[HSE06] substitutional Sb on the W site in freestanding 2H-WSe₂ monolayer (remark: not checked against measurements): formation energy when neutral (from solid Sb and bcc W) = 5.02 eV